## α-cristobalite SiO2(101) with 4.9 single silanols per nm², band of the O-H stretch of weakly hydrogen-bonded OH bonded to Si (one mode per cell) at the reacting site before the step O-HfCl3* + H2 → O-HfHCl2* + HCl (earlier: HfCl4 binds at O-H and loses Cl as HCl), 1.6 nm² cell
rev-vdW-DF2 results
bond length averaged over the stretching bonds: 0.974 angstrom